Computed values

MoNiAl10 intermetallic (No. 148), Li_Ni center, site fraction 1/4 by BEEF-vdW => N(E) within ~0.4 eV of EF 0.478 states/eV per atom
C2Mo3N2Ti5 (No. 5) by r2SCAN meta-GGA => N(E) within ~0.4 eV of EF 0.598 states/eV per atom